{"compound": "amorphous HfO2 with a surface fluorine density of 6.7 nm⁻²", "system": "surface Hf atom (bonded to 5 O and F, and to C of the adsorbate; 3.3 Å below the adsorbate-free surface's top heavy atom) beside intact adsorbed InMe3, surface concentration Γ = 0.84 nm⁻²", "method": "HSE06 ΔSCF on r²SCAN+rVV10 geometries", "remark": "its lab check passed, but had no case like this; one small patch, and a learned potential made the glass; the surface is metastable, as it has a lower form; its calibration, in a metal, may not carry over; less sure for a transition metal in a compound", "binding energy Eb of the hafnium 4f7/2 level with respect to the vacuum level of the surface without adsorbates (calibrated to one measured line) [eV]": 22.67}